First-principles data

r2SCAN+rVV10 predicts that CsRbSiTe2S (space group C2/m) has an electron effective mass m* of 1.10 m_0.
DFT-r2SCAN predicts that the rubidium platinum oxide Rb3Pt2O4 (space group Cmcm) has an electron effective mass m* of 17.00 m_0.
DFT-r2SCAN predicts that BiSc3B4O12 (space group R32) has an electron effective mass m* of 1.80 m_0.
DFT-r2SCAN gives CsRbPbF6 (space group P312) an electron effective mass m* of 1.50 m_0.
r2SCAN+rVV10 gives rock salt potassium bromide (space group Fm-3m) an electron effective mass m* of 0.39 m_0. As measured, KBr (Fm-3m) has an electron mass of 0.7 m_e (polaron, cyclotron resonance).
r2SCAN+U+rVV10 gives the cesium tungsten chloride Cs3WCl7 (space group P4/mbm) an electron effective mass m* of 3.60 m_0.
r2SCAN+U predicts that the magnesium manganese fluoride MgMn2F6 (space group P4_2/mnm) has an electron effective mass m* of 0.55 m_0.
r2SCAN+rVV10 predicts that the rubidium lanthanum plutonium selenide Rb2LaPuSe4 (space group P2/m) has an electron effective mass m* of 11.00 m_0.
DFT-r2SCAN predicts that VTiMnSe2S2 (space group Cm) has an electron effective mass m* of 1.70 m_0.
r2SCAN+rVV10 gives C17H14BFN2O2 (space group P2_1) an electron effective mass m* of 8.30 m_0.
DFT-r2SCAN gives K4Na2Pd(HIO6)2·8H2O (space group P-1) an electron effective mass m* of 0.99 m_0.
DFT-r2SCAN gives PdTlIO6 (space group P312) an electron effective mass m* of 1.50 m_0.